First-principles data

r2SCAN run on SrLa2Pt in R3m finished: density of states at the Fermi level with spin-orbit coupling = 1.02 per eV per atom
r2SCAN run on AgCrTaS4 in Imma finished: density of states at the Fermi level with spin-orbit coupling = 0.36 per eV per atom
r2SCAN run on ZrNiAuIn in F-43m finished: density of states at the Fermi level with spin-orbit coupling = 0.49 per eV per atom
r2SCAN run on Ca6CuAu3 in P21/m finished: density of states at the Fermi level with spin-orbit coupling = 0.64 per eV per atom
r2SCAN run on Fe2MnSn in I4mm finished: density of states at the Fermi level with spin-orbit coupling = 0.53 per eV per atom
r2SCAN run on Mo2Ir5Pt in Amm2 finished: density of states at the Fermi level with spin-orbit coupling = 0.71 per eV per atom
r2SCAN run on MnAu6In in C2/m finished: density of states at the Fermi level with spin-orbit coupling = 0.33 per eV per atom
r²SCAN+rVV10 run on HfV2Se6 in C2/m finished: density of states at the Fermi level with spin-orbit coupling = 0.30 per eV per atom
r2SCAN run on Co3Ir in I4/mmm finished: density of states at the Fermi level with spin-orbit coupling = 0.75 per eV per atom, cohesive energy with SOC = 5.05 eV atom⁻¹
r2SCAN run on Cs2Ni2US4 in C2/m finished: density of states at the Fermi level with spin-orbit coupling = 0.50 per eV per atom
r2SCAN run on Ta2Co3Si in P63/mmc finished: density of states at the Fermi level with spin-orbit coupling = 0.92 per eV per atom, cohesive energy with SOC = 6.00 eV atom⁻¹
r2SCAN run on PdPtAl in Pnma finished: density of states at the Fermi level with spin-orbit coupling = 0.34 per eV per atom
r2SCAN run on LaPaPt2Ge2 in P-3m1 finished: density of states at the Fermi level with spin-orbit coupling = 0.41 per eV per atom
r2SCAN run on Sc7Hf in Fm-3m finished: density of states at the Fermi level with spin-orbit coupling = 1.56 per eV per atom, cohesive energy with SOC = 4.15 eV atom⁻¹
r2SCAN run on MnIrPdAl in I-4m2 finished: density of states at the Fermi level with spin-orbit coupling = 0.14 per eV per atom
r2SCAN run on V4AuGeC2 in P-6m2 finished: density of states at the Fermi level with spin-orbit coupling = 0.63 per eV per atom